formula	symmetry	functional	result
CuZnRuO₄	Imma	r²SCAN+U	Vzz at the Cu nucleus -13.4 ×10²¹ V/m²; EFG asymmetry parameter η at the Cu site 0.14; size of the Cu NMR quadrupolar coupling CQ 71.1 MHz; highest Cu NQR frequency 35.6 MHz; Vzz at the Zn nucleus -1.62 ×10²¹ V/m²; EFG asymmetry parameter η at the Zn site 0.30
La2NiPtO6	P21/c	r²SCAN+U	Vzz at the La nucleus -11.4 ×10²¹ V/m²; EFG asymmetry parameter η at the La site 0.40; size of the La NMR quadrupolar coupling CQ 57.0 MHz; highest La NQR frequency 12.0 MHz; Vzz at the Ni nucleus -0.64 ×10²¹ V/m²; EFG asymmetry parameter η at the Ni site 0.46
Bi3MnSe6	R3	r²SCAN+rVV10	Vzz at the Mn nucleus 0.04 ×10²¹ V/m²
SrCo₂V₂O₈	I4₁cd	r²SCAN+U	Vzz at the Sr nucleus 2.40 ×10²¹ V/m²; EFG asymmetry parameter η at the Sr site 0.66; size of the Sr NMR quadrupolar coupling CQ 17.7 MHz; highest Sr NQR frequency 2.85 MHz; Vzz at the Co nucleus 10.2 ×10²¹ V/m²; EFG asymmetry parameter η at the Co site 0.17